Calculated properties

r²SCAN on HSE06 geometries predicts that Os replacing Mg in rock-salt magnesium oxide (charge -1, spin 1/2, about D4h symmetry, nucleus: O with 5 Mg at 1.90 to 2.07 Å and 1 Os at 2.43 Å, 2.43 Å from the atom with the most spin, mean of 2 alike) (remark: in a test radical the isotropic part was over 25% off the all-electron value) has an isotropic part of the ¹⁷O hyperfine tensor of -158 MHz and an electron–nuclear dipolar coupling constant T for ¹⁷O (A∥ = A_iso + 2T) of -16.9 MHz.

DD-PBE0 on HSE06 geometries gives Pb replacing Si in α-quartz silica (charge -1, spin 1/2, about C1 symmetry, nucleus: O with 2 Si at 1.62 Å, 3.28 Å from the atom with the most spin) an isotropic part of the ¹⁷O hyperfine tensor of -9.39 MHz, an electron–nuclear dipolar coupling constant T for ¹⁷O (A∥ = A_iso + 2T) of -1.06 MHz, a ¹⁷O quadrupole coupling constant of -5.56 MHz and an integrated spin magnetization in the atom's Voronoi volume of 0.016 electrons.

PBEsol on HSE06 geometries predicts that the Al–N complex (Al_Y–N_O) in cubic yttrium oxide (Ia-3) (charge 0, spin 1/2, on the Y site with 6 O at a mean 2.28 Å, about C1 symmetry, nucleus: O with 3 Y at 2.17 to 2.20 Å, 2.83 Å from the atom with the most spin) has an isotropic part of the ¹⁷O hyperfine tensor of -10.2 MHz, an electron–nuclear dipolar coupling constant T for ¹⁷O (A∥ = A_iso + 2T) of -11.6 MHz, a ¹⁷O quadrupole coupling constant of 0.97 MHz and an integrated spin magnetization in the atom's Voronoi volume of 0.076 electrons.

HSE06 gives the Ge–La complex (Ge_Al–La_Al) in alpha-alumina (charge +2, spin 1/2, about C1 symmetry, nucleus: O with 4 Al at 1.88 to 2.24 Å and 1 O at 2.09 Å, with the most spin) an isotropic part of the ¹⁷O hyperfine tensor of -58.5 MHz, an electron–nuclear dipolar coupling constant T for ¹⁷O (A∥ = A_iso + 2T) of -88.4 MHz, a ¹⁷O quadrupole coupling constant of -8.79 MHz, a η_EFG of 0.37, an integrated spin magnetization in the atom's Voronoi volume of 0.537 electrons and a PAW-sphere s spin population of the atom of 0.011 electrons.

PBEsol on HSE06 geometries gives In on Hf's site next to N on O's site in monoclinic HfO2 (P21/c) (charge +1, spin 1/2, on the O site with 3 Hf at a mean 2.08 Å, about C1 symmetry, nucleus: O with 3 Hf at 2.07 to 2.16 Å, 2.59 Å from the atom with the most spin) an isotropic part of the ¹⁷O hyperfine tensor of -5.18 MHz, an electron–nuclear dipolar coupling constant T for ¹⁷O (A∥ = A_iso + 2T) of -7.07 MHz, a ¹⁷O quadrupole coupling constant of 0.61 MHz and an integrated spin magnetization in the atom's Voronoi volume of 0.047 electrons.

DD-PBE0 on HSE06 geometries gives Cu on Hf's site in HfSiO4 (I41/amd) (charge +1, spin 2, about C1 symmetry, nucleus: O with 1 Si at 1.71 Å and 1 Hf at 2.39 Å, 2.45 Å from the atom with the most spin) (remark: a lower, rearranged state exists) an isotropic part of the ¹⁷O hyperfine tensor of -13.9 MHz, an electron–nuclear dipolar coupling constant T for ¹⁷O (A∥ = A_iso + 2T) of -32.5 MHz, a ¹⁷O quadrupole coupling constant of -14.3 MHz and an integrated spin magnetization in the atom's Voronoi volume of 0.883 electrons.

HSE06 gives Rh replacing Zr in monoclinic zirconia (charge +2, spin 3/2, about C1 symmetry, nucleus: O with 3 Zr at 2.18 to 2.25 Å and 1 O at 2.49 Å, 2.87 Å from the atom with the most spin) (remark: a lower, rearranged state exists) an isotropic part of the ¹⁷O hyperfine tensor of -16.2 MHz, an electron–nuclear dipolar coupling constant T for ¹⁷O (A∥ = A_iso + 2T) of -40.6 MHz, a ¹⁷O quadrupole coupling constant of -13.2 MHz, a η_EFG of 0.03, an integrated spin magnetization in the atom's Voronoi volume of 0.798 electrons and a PAW-sphere s spin population of the atom of 0.012 electrons.

PBEsol on HSE06 geometries predicts that S replacing O in HZO (Pc) (polar orthorhombic phase, Hf and Zr in alternate (001) planes, charge +3, spin 1/2, on the O site with 2 Hf and 1 Zr at a mean 2.11 Å, about C1 symmetry, nucleus: O with 2 Hf at 2.01 to 2.14 Å and 2 Zr at 2.23 to 2.33 Å, 4.15 Å from the atom with the most spin) (remark: this charge is never the stable one) has an isotropic part of the ¹⁷O hyperfine tensor of -3.60 MHz, an electron–nuclear dipolar coupling constant T for ¹⁷O (A∥ = A_iso + 2T) of -3.62 MHz, a ¹⁷O quadrupole coupling constant of -1.42 MHz and an integrated spin magnetization in the atom's Voronoi volume of 0.022 electrons.

PBEsol on HSE06 geometries predicts that the Li–vacancy complex (Li_Ga–V_O) in beta-gallium oxide (C2/m) (charge +1, spin 1/2, on the Ga site with 4 O at a mean 1.84 Å and the O site with 3 Ga at a mean 1.91 Å, about C1 symmetry, nucleus: O with 3 Ga at 1.86 to 1.90 Å, 2.9 Å from the atom with the most spin) has an isotropic part of the ¹⁷O hyperfine tensor of -2.21 MHz, an electron–nuclear dipolar coupling constant T for ¹⁷O (A∥ = A_iso + 2T) of -7.44 MHz, a ¹⁷O quadrupole coupling constant of 5.86 MHz and an integrated spin magnetization in the atom's Voronoi volume of 0.044 electrons.

r²SCAN on HSE06 geometries predicts that Os replacing Ge in argutite (germanium dioxide) (charge +1, spin 3/2, about D2h symmetry, nucleus: O with 2 Ge at 1.90 to 1.95 Å and 1 Os at 1.93 Å, 1.93 Å from the atom with the most spin, mean of 4 alike) (remark: the ground state is unsure; in a test radical the isotropic part was over 25% off the all-electron value) has an isotropic part of the ¹⁷O hyperfine tensor of -6.66 MHz and an electron–nuclear dipolar coupling constant T for ¹⁷O (A∥ = A_iso + 2T) of -5.57 MHz.

PBEsol on HSE06 geometries gives Cu replacing La in hexagonal lanthanum oxide (charge -1, spin 1/2, about Cs symmetry, nucleus: O with 1 Cu at 2.12 Å and 5 La at 2.63 to 2.94 Å, 2.12 Å from the atom with the most spin) an isotropic part of the ¹⁷O hyperfine tensor of -34.3 MHz, an electron–nuclear dipolar coupling constant T for ¹⁷O (A∥ = A_iso + 2T) of -21.2 MHz, a ¹⁷O quadrupole coupling constant of -4.07 MHz and an integrated spin magnetization in the atom's Voronoi volume of 0.141 electrons.